Computed values

DFT (r2SCAN) predicts that MgIn2N2F2 (F-43m) has an atomic volume of 14.5 Å^3/atom. r2SCAN+D3(BJ) predicts that Ga3P2Sb (P3m1) has an atomic volume of 22.6 Å^3/atom. SevenNet-l3i5+D3(BJ) (machine-learned potential) gives ordered In0.25Ga0.25Sc0.5N (P-42m) (keeping the InGaAl2N4 lattice) an incompressibility of 264 GPa. mBJ predicts that zinc-blende CdSe (F-43m) has a theoretical band-gap energy of 2.01 eV. In the lab, CdSe (F-43m) shows a band gap of 1.7 eV (zincblende, 300 K).